| Formula | Space group | Case | Method | Remark | Result |
|---|---|---|---|---|---|
| a-InGaO (In:Ga = 2:1) | - | In atom (neighbours O at 2.07, 2.10, 2.18, 2.24 and 2.26 Å; nearest metal Ga at 3.08 Å; 3.68 Å from the defect) at interstitial H (charge +1; as a hydroxyl; nearest metals Ga at 2.3 Å, Ga at 2.5 Å, In at 2.7 Å, In at 3.1 Å and In at 3.3 Å) | HSE06 ΔSCF on r2SCAN geometries | not checked against measurements; a learned potential made the glass; includes a lasting rearrangement of the glass; without the cell's charged background, about 0.2 eV higher per unit of positive charge | ΔBE(In 3d) relative to the In mean in the defect-free film 0.49 eV |
| amorphous InGaZnO4 | - | In atom (with a share of the trapped electrons; neighbours O at 2.18, 2.27, 2.35 and 2.41 Å; nearest metal Zn at 2.74 Å; 1.62 Å from the defect) at an O vacancy (charge 0; the missing O was bonded to 1 In and 3 Zn; nearest metals In at 1.6 Å, Zn at 1.8 Å, Zn at 2.2 Å, Zn at 2.6 Å and In at 3.2 Å) | r2SCAN ΔSCF | not checked against measurements; a learned potential made the glass | ΔBE(In 3d) relative to the In mean in the defect-free film -0.40 eV |
| amorphous In-Ga-Zn oxide (In:Ga:Zn = 10:1:1) | - | In atom (with a share of the trapped electrons; neighbours O at 2.07, 2.17 and 2.32 Å; nearest metal Zn at 2.65 Å; 2.45 Å from the defect) at interstitial H (charge -1; as a hydroxyl; nearest metals In at 2.4 Å, In at 2.5 Å, In at 2.6 Å, In at 2.9 Å and In at 3.1 Å) | r2SCAN ΔSCF | not checked against measurements; a learned potential made the glass; it may ionize in a larger cell; metals trap two of the electrons, and in HSE06 such forms are almost never as stable as charge +1; without the cell's charged background, about 0.2 eV higher per unit of positive charge | ΔBE(In 3d) relative to the In mean in the defect-free film -0.46 eV |
| amorphous In-Ga oxide (In:Ga = 3:1) | - | In atom (neighbours O at 2.08, 2.11, 2.19, 2.23, 2.46 and 2.48 Å; nearest metal Ga at 3.17 Å; 2.74 Å from the defect) at interstitial H (charge +1; as a hydroxyl; nearest metals In at 2.7 Å, In at 2.8 Å, In at 2.8 Å, In at 3.0 Å and In at 3.0 Å) | LAK ΔSCF on r2SCAN geometries | not checked against measurements; a learned potential made the glass; includes a lasting rearrangement of the glass; without the cell's charged background, about 0.2 eV higher per unit of positive charge | ΔBE(In 3d) relative to the In mean in the defect-free film 0.53 eV |
| a-InGaO (In:Ga = 1:2) | - | In atom (neighbours O at 2.12, 2.15, 2.16 and 2.26 Å; H at 1.77 Å; nearest metal Ga at 2.99 Å; 1.77 Å from the defect) at interstitial H (charge -1; as H on metal; nearest metals In at 1.8 Å, Ga at 1.9 Å, Ga at 3.2 Å, In at 3.3 Å and Ga at 3.7 Å) | r2SCAN ΔSCF | not checked against measurements; a learned potential made the glass; usually not the lowest form at this charge; without the cell's charged background, about 0.2 eV higher per unit of positive charge | ΔBE(In 3d) relative to the In mean in the defect-free film -0.36 eV |
| a-HfO2-coated a-InGa3Zn2O8 | - | In atom (bonded to 5 O at 2.06 to 2.36 Å; 6.0 Å into the amorphous InGa3Zn2O8 from the interface) in a stack | r2SCAN ΔSCF on HSE06 geometries | atoms' shifts narrowly missed their lab check; one small model of the interface | In 3d core-level shift with respect to the mean binding energy in the a-InGa3Zn2O8 interior 0.21 eV |
| a-InGaO (In:Ga = 1:1) | - | In atom (neighbours O at 2.14, 2.16, 2.22, 2.22 and 2.32 Å; H at 1.87 Å; nearest metal In at 3.17 Å; 1.87 Å from the defect) at interstitial H (charge -1; as H on metal; nearest metals In at 1.9 Å, In at 2.3 Å, In at 2.7 Å, In at 3.2 Å and Ga at 3.4 Å) | r2SCAN ΔSCF | not checked against measurements; a learned potential made the glass; usually not the lowest form at this charge; without the cell's charged background, about 0.2 eV higher per unit of positive charge | ΔBE(In 3d) relative to the In mean in the defect-free film -0.03 eV |
| amorphous In-Ga-Zn oxide (In:Ga:Zn = 2:1:3) | - | In atom (neighbours O at 2.14, 2.19, 2.21 and 2.27 Å; H at 1.84 Å; nearest metal Ga at 3.13 Å; 1.84 Å from the defect) at an O vacancy holding one H (charge +1; as H on metal; the missing O was bonded to 2 In, 1 Ga and 1 Zn; nearest metals In at 2.1 Å, In at 2.3 Å, Ga at 2.3 Å, Zn at 3.0 Å and Zn at 3.4 Å) | r2SCAN ΔSCF | not checked against measurements; a learned potential made the glass; without the cell's charged background, about 0.2 eV higher per unit of positive charge | ΔBE(In 3d) relative to the In mean in the defect-free film 0.23 eV |
| diamond cubic elemental silicon | No. 227 | complex formed by a Ge substitutional and an In substitutional, charge -1, atom: In with 3 Si at 2.51 Å and 1 Ge at 2.55 Å, part of the defect | PBEsol ΔSCF on r2SCAN geometries | such values missed their lab check, which had only other elements; one k-point can split like atoms by about 0.3 eV | In 3d core-level binding energy shift relative to substitutional In on the Si site in charge state -1 0.02 eV |
| amorphous In-Ga-Zn oxide (In:Ga:Zn = 1:3:6) | - | In atom (neighbours O at 2.05, 2.21, 2.24 and 2.30 Å; H at 1.72 Å; nearest metal Zn at 3.02 Å; 1.72 Å from the defect) at an O vacancy holding two H (charge 0; as two H on metals; the missing O was bonded to 1 In, 1 Ga and 2 Zn; nearest metals Ga at 1.8 Å, Zn at 1.8 Å, Zn at 2.5 Å, In at 2.9 Å and Zn at 3.5 Å) | HSE06 ΔSCF on r2SCAN geometries | not checked against measurements; a learned potential made the glass; includes a lasting rearrangement of the glass | ΔBE(In 3d) relative to the In mean in the defect-free film 0.13 eV |
| a-HfO2-coated a-InGaZn4O7 | - | In atom (bonded to 6 O at 2.11 to 2.32 Å; 7.1 Å into the amorphous InGaZn4O7 from the interface) in a stack | PBEsol ΔSCF on HSE06 geometries | atoms' shifts narrowly missed their lab check; one small model of the interface | In 3d core-level shift with respect to the mean binding energy in the a-InGaZn4O7 interior -0.11 eV; initial-state In 3d CLS (vs. a-InGaZn4O7 interior average) -0.15 eV; In 3d final-state shift vs. the mean BE inside the a-InGaZn4O7 layer 0.04 eV |
| amorphous In-Ga-Zn-O (In:Ga:Zn = 2:1:2) | - | In atom (with a share of the trapped electrons; neighbours O at 2.14, 2.15, 2.20 and 2.34 Å; nearest metal Ga at 2.69 Å; 1.87 Å from the defect) at an O vacancy holding one H (charge -1; as H on metal; the missing O was bonded to 1 In, 1 Ga and 2 Zn; nearest metals Ga at 1.5 Å, In at 1.9 Å, Zn at 2.2 Å, In at 3.0 Å and In at 3.6 Å) | HSE06 ΔSCF on r2SCAN geometries | not checked against measurements; a learned potential made the glass; metals trap two of the electrons, and in HSE06 such forms are almost never as stable as charge +1; without the cell's charged background, about 0.2 eV higher per unit of positive charge | ΔBE(In 3d) relative to the In mean in the defect-free film -0.23 eV |
| amorphous In-Ga-Zn oxide (In:Ga:Zn = 1:2:1) | - | In atom (with a share of the trapped electrons; neighbours O at 2.23, 2.24 and 2.33 Å; nearest metal Zn at 3.00 Å; 2.3 Å from the defect) at an O vacancy holding one H (charge -1; as H on metal; the missing O was bonded to 3 In and 1 Ga; nearest metals Ga at 2.3 Å, In at 2.3 Å, In at 2.4 Å, In at 2.5 Å and Zn at 3.1 Å) | LAK ΔSCF on r2SCAN geometries | not checked against measurements; a learned potential made the glass; it may ionize in a larger cell; metals trap two of the electrons, and in HSE06 such forms are almost never as stable as charge +1; includes a lasting rearrangement of the glass; without the cell's charged background, about 0.2 eV higher per unit of positive charge | ΔBE(In 3d) relative to the In mean in the defect-free film -0.61 eV |
| amorphous In-Ga-Zn-O (In:Ga:Zn = 4:1:1) | - | In atom (neighbours O at 2.11, 2.15, 2.17, 2.21 and 2.27 Å; nearest metal Ga at 3.29 Å; 2.17 Å from the defect) at an O vacancy (charge +2; the missing O was bonded to 3 In and 1 Ga; nearest metals In at 2.2 Å, Ga at 2.2 Å, In at 2.4 Å, In at 2.7 Å and Zn at 3.0 Å) | LAK ΔSCF on r2SCAN geometries | not checked against measurements; a learned potential made the glass; includes a lasting rearrangement of the glass; without the cell's charged background, about 0.2 eV higher per unit of positive charge | ΔBE(In 3d) relative to the In mean in the defect-free film 0.75 eV |
| amorphous In-Ga-Zn-O (In:Ga:Zn = 1:1:4) | - | In atom (neighbours O at 2.09, 2.12, 2.17, 2.19, 2.35 and 2.46 Å; nearest metal Zn at 2.97 Å; 3.96 Å from the defect) at interstitial H (charge +1; as a hydroxyl; nearest metals Zn at 2.4 Å, Ga at 2.5 Å, Zn at 2.7 Å, Zn at 2.7 Å and Zn at 2.7 Å) | LAK ΔSCF on r2SCAN geometries | not checked against measurements; a learned potential made the glass; includes a lasting rearrangement of the glass; without the cell's charged background, about 0.2 eV higher per unit of positive charge | ΔBE(In 3d) relative to the In mean in the defect-free film 0.20 eV |
| amorphous In-Ga-Zn-O (In:Ga:Zn = 2:2:1) | - | In atom (with a share of the trapped electrons; neighbours O at 2.11, 2.19, 2.22 and 2.24 Å; nearest metal In at 2.86 Å; 2.38 Å from the defect) at interstitial H (charge -1; as a hydroxyl; nearest metals Ga at 2.3 Å, In at 2.4 Å, In at 2.4 Å, Zn at 2.5 Å and Ga at 2.5 Å) | HSE06 ΔSCF on r2SCAN geometries | not checked against measurements; a learned potential made the glass; it may ionize in a larger cell; metals trap two of the electrons, and in HSE06 such forms are almost never as stable as charge +1; without the cell's charged background, about 0.2 eV higher per unit of positive charge | ΔBE(In 3d) relative to the In mean in the defect-free film -0.81 eV |